Computed values

the gas-phase ion-pair formation e⁻ + Ni(allyl) → Ni⁻ + allyl⁺ + e⁻ / PBE0-D3(BJ)//ωB97X-D3(BJ) (remark: not checked against measurements) / 0 K thermochemical limit for the reaction 9.02 eV